Calculated properties

With the study of a defect (r2SCAN+rVV10, against HSE06's band edges), we obtain for the point defect Al_i in As2Se2S [C2/m, No. 12] a defect formation enthalpy at mid-gap E_F under the growth conditions most favourable to the defect of 2.55 eV and a midgap interstitial formation energy E_form relative to the elemental phase of -0.18 eV.
Calculations on the point defect P_i in orthorhombic yttrium tungstate with the study of a defect (r2SCAN, against HSE06's band edges) yield a defect formation enthalpy at mid-gap E_F under the growth conditions most favourable to the defect of 5.29 eV and a midgap interstitial formation energy E_form relative to the elemental phase of 1.92 eV.
Calculations on the point defect N_i in InTa7O19 [P-6c2, No. 188] with the study of a defect (r2SCAN, against HSE06's band edges) yield a defect formation enthalpy at mid-gap E_F under the growth conditions most favourable to the defect of 2.22 eV and a midgap interstitial formation energy E_form relative to the elemental phase of 1.19 eV.
With the study of a defect (r2SCAN, against HSE06's band edges), we obtain for N on O's site in YSc3O6 [Ia-3] a defect formation enthalpy at mid-gap E_F under the growth conditions most favourable to the defect of 1.73 eV.
With the study of a defect (r2SCAN, against HSE06's band edges), we obtain for interstitial Mg in Ba2Y2O5 [C2/m] a defect formation enthalpy at mid-gap E_F under the growth conditions most favourable to the defect of -0.51 eV and a midgap interstitial formation energy E_form relative to the elemental phase of -1.00 eV.
With the study of a defect (r2SCAN, against HSE06's band edges), we obtain for interstitial Se in Sr3MoO6 [R-3] a defect formation enthalpy at mid-gap E_F under the growth conditions most favourable to the defect of 1.84 eV and a midgap interstitial formation energy E_form relative to the elemental phase of 1.21 eV.
With the study of a defect (r2SCAN, against HSE06's band edges), we obtain for the point defect Zn_Si in monoclinic Cu2SiS3 a defect formation enthalpy at mid-gap E_F under the growth conditions most favourable to the defect of 0.83 eV.
Calculations on F on O's site in Rb4ThO4 [C2/m] with the study of a defect (r2SCAN, against HSE06's band edges) yield a defect formation enthalpy at mid-gap E_F under the growth conditions most favourable to the defect of -0.18 eV.
Calculations on interstitial H in BaPt4As6 [C2/c] with the study of a defect (r2SCAN, against HSE06's band edges) yield a defect formation enthalpy at mid-gap E_F under the growth conditions most favourable to the defect of 1.40 eV.
With the study of a defect (r2SCAN, against HSE06's band edges), we obtain for the point defect N_O in Bi28Mo2O47 [P1, No. 1] a defect formation enthalpy at mid-gap E_F under the growth conditions most favourable to the defect of 1.62 eV.
Calculations on the point defect In_Ti in Sr2Ti3O8 [C2/m, No. 12] with the study of a defect (r2SCAN, against HSE06's band edges) yield a defect formation enthalpy at mid-gap E_F under the growth conditions most favourable to the defect of 0.99 eV.
With the study of a defect (r2SCAN+rVV10, against HSE06's band edges), we obtain for interstitial N in ZnTe [P6422] a defect formation enthalpy at mid-gap E_F under the growth conditions most favourable to the defect of 2.77 eV and a midgap interstitial formation energy E_form relative to the elemental phase of 1.74 eV.